Calculated properties

At the r²SCAN level, a neutral In vacancy (site 1 of 4) in In4AlAs5 in Cm (30-atom cell) (remark: doubtful: the moment doesn't fit the electron count, so bands are partly filled on this k-mesh) shows a net spin moment of the cell of 1.666 μB and a largest spin moment on one atom of 0.195 μB.

At the LDA level, V$_{Na}$ (q = 0) in rhombohedral Li1 Na1 Nb1 O6 Ta1 in R3, rhombohedral (40-atom simulation cell) (remark: doubtful: the moment doesn't fit the electron count, so bands are partly filled on this k-mesh) shows a net spin moment of the cell of 0.824 μB and a largest spin moment on one atom of 0.068 μB.

At the rev-vdW-DF2 level, Tl substituting for Pb (site 1 of 4) in Pb2ZnO3 in P4mm (12.5% Tl) (remark: doubtful) shows a net spin moment of the cell of 0.261 μB and a largest spin moment on one atom of 0.021 μB.

According to LDA, V$_{I}$ (q = 0) in orthorhombic Ba2 I2 O1 in Ibam, orthorhombic (30-atom simulation cell) (remark: doubtful: the moment doesn't fit the electron count, so bands are partly filled on this k-mesh) has a net spin moment of the cell of 0.755 μB and a largest spin moment on one atom of 0.009 μB.

According to r²SCAN, Si$_{B}$ in orthorhombic B1 Na2 O3 Rb1 in Pmmn, orthorhombic (1 of 4 replaced) has a net spin moment of the cell of 1 μB and a largest spin moment on one atom of 0.160 μB.

According to r²SCAN, N$_{O}$ (2-fold site) in low kalsilite (KAlSiO$_{4}$) (with 12.5% nitrogen) has a net spin moment of the cell of 0.999 μB.

According to revPBE, a neutral Sc vacancy in Sc2O2Se in I4/mmm (45-atom cell) (remark: doubtful) has a net spin moment of the cell of 0.164 μB and a largest spin moment on one atom of 0.028 μB.

At the PBEsol level, Cu$_{Cd}$ (site 1 of 4) in rhombohedral Cd6 S1 Se5 in R3, rhombohedral (1 of 12 replaced) (remark: doubtful) shows a net spin moment of the cell of 0.481 μB and a largest spin moment on one atom of 0.142 μB.

According to HSE06, V$_{As}$ (q = 0) in chalcopyrite MgSnAs$_{2}$ (32-atom simulation cell) (remark: doubtful) has a net spin moment of the cell of 1 μB.

At the PBEsol level, V$_{O}$ (q = 0) in trigonal Mn1 O6 P2 in P$\bar{3}$1m, trigonal (27-atom simulation cell) shows a net spin moment of the cell of 15 μB and a largest spin moment on one atom of 4.415 μB.

According to PBE, a vanadium-on-titanium substitution (site 2 of 2) in monoclinic Ba1 O6 Sr1 Ti2 in Pm, monoclinic (with 25% vanadium) (remark: doubtful: the moment doesn't fit the electron count, so bands are partly filled on this k-mesh) has a net spin moment of the cell of 0.868 μB and a largest spin moment on one atom of 0.637 μB.

According to LDA, Ca$_{Ge}$ in cubic C7 Ge1 in P$\bar{4}$3m, cubic (1 of 8 replaced) has a net spin moment of the cell of 2 μB and a largest spin moment on one atom of 0.296 μB.

At the PBEsol level, a neutral Co vacancy in Co3Zn2O8 in P63mc (26-atom cell) shows a net spin moment of the cell of 9 μB and a largest spin moment on one atom of 0.985 μB.

At the r²SCAN level, Ba$_{La}$ in tetragonal K1 La1 O6 Ti2 in P4/mmm, tetragonal (1 of 4 replaced) (remark: doubtful: the moment doesn't fit the electron count, so bands are partly filled on this k-mesh) shows a net spin moment of the cell of 0.552 μB and a largest spin moment on one atom of 0.033 μB.

At the TPSS level, La$_{Sr}$ in tetragonal F1 N1 Sr1 Zn1 in P4/nmm, tetragonal (with 25% lanthanum) (remark: doubtful) shows a net spin moment of the cell of 0.162 μB and a largest spin moment on one atom of 0.043 μB.

According to vdW-DF2, Br$_{i}$ (q = 0) in monoclinic ordered Hf$_{0.5}$Zr$_{0.5}$Br$_{4}$ in P2, monoclinic (30-atom simulation cell) has a net spin moment of the cell of 1 μB and a largest spin moment on one atom of 0.427 μB.

According to AM05, Cl$_{O}$ (site 2 of 2) in trigonal Ba1 O9 Sr2 Ti3 in P$\bar{3}$m1, trigonal (1 of 18 replaced) (remark: doubtful) has a net spin moment of the cell of 0.007 μB and a largest spin moment on one atom of 0.002 μB.

According to PW91, V$_{F}$ (q = 0) (next to 3 H) in rhombohedral F4 H3 K1 in R$\bar{3}$c, rhombohedral (32-atom simulation cell) has a net spin moment of the cell of 1 μB and a largest spin moment on one atom of 0.193 μB.

According to PBE, V$_{O}$ (q = 0) in cubic SrTiO$_{3}$ (40-atom simulation cell) (remark: doubtful) has a net spin moment of the cell of 0.000 μB.

At the PBEsol level, Te$_{Ga}$ (q = 0) (site 2 of 2) in defect chalcopyrite CdGa$_{2}$Te$_{4}$ (35-atom simulation cell) shows a net spin moment of the cell of 0.999 μB and a largest spin moment on one atom of 0.197 μB.

At the PBE+D3(BJ) level, C$_{N}$ in w-AlN (1 of 18 replaced) shows a net spin moment of the cell of 1 μB and a largest spin moment on one atom of 0.551 μB.

According to r²SCAN, V$_{O}$ (q = 0) (site 2 of 6) in monoclinic WO$_{3}$ in P2$_{1}$/c, monoclinic (32-atom simulation cell) (remark: doubtful: the moment doesn't fit the electron count, so bands are partly filled on this k-mesh) has a net spin moment of the cell of 0.889 μB and a largest spin moment on one atom of 0.183 μB.

At the LDA level, V$_{Li}$ (q = 0) in monoclinic Ga1 Li1 O4 Si1 in C2/m, monoclinic (28-atom simulation cell) (remark: doubtful: the moment doesn't fit the electron count, so bands are partly filled on this k-mesh) shows a net spin moment of the cell of 0.763 μB and a largest spin moment on one atom of 0.131 μB.

According to TPSS, a neutral Ge-on-In antisite (site 2 of 3) in GeIn3SbSe7 in P3m1 (36-atom cell) (remark: doubtful) has a net spin moment of the cell of 0.985 μB.

According to PBEsol+D3, a neutral N vacancy (site 4 of 6) in GaAl2N3 in P3m1 (48-atom cell) (remark: doubtful) has a net spin moment of the cell of 0.241 μB and a largest spin moment on one atom of 0.043 μB.

At the PBE+D3(BJ) level, V$_{In}$ (q = 0) in rhombohedral Al1 Ga2 In1 O6 in R3, rhombohedral (40-atom simulation cell) shows a net spin moment of the cell of 3 μB and a largest spin moment on one atom of 0.418 μB.

According to vdW-DF-C09, Ge$_{B}$ in calcite-type ScBO$_{3}$ (1 of 8 replaced) has a net spin moment of the cell of 1 μB and a largest spin moment on one atom of 0.397 μB.

At the PBE+D3(BJ) level, Ge$_{N}$ (site 2 of 2) in beta-Si$_{3}$N$_{4}$ (1 of 16 replaced) (remark: doubtful) shows a net spin moment of the cell of 0.333 μB and a largest spin moment on one atom of 0.054 μB.

According to HSE06, F$_{B}$ (site 2 of 2) in orthorhombic B6 Cr2 Th1 in Immm, orthorhombic (with 16.7% fluorine) has a net spin moment of the cell of 3.378 μB.

According to PBEsol, a neutral Cd vacancy (next to 3 S and 1 Se) in Cd2Zn6S7Se in P3m1 (48-atom cell) (remark: doubtful: the moment doesn't fit the electron count, so bands are partly filled on this k-mesh) has a net spin moment of the cell of 0.737 μB and a largest spin moment on one atom of 0.062 μB.

According to PBEsol, C$_{N}$ (next to 4 Si) in rhombohedral ordered Ge$_{0.5}$Si$_{2.5}$N$_{4}$ in R$\bar{3}$m, rhombohedral (with 12.5% carbon) (remark: doubtful) has a net spin moment of the cell of 0.425 μB and a largest spin moment on one atom of 0.225 μB.

According to r2SCAN+rVV10, a neutral Cd vacancy in spinel CdAl2S4 in Fd-3m (28-atom cell) (remark: doubtful: the moment doesn't fit the electron count, so bands are partly filled on this k-mesh) has a net spin moment of the cell of 1.469 μB and a largest spin moment on one atom of 0.187 μB.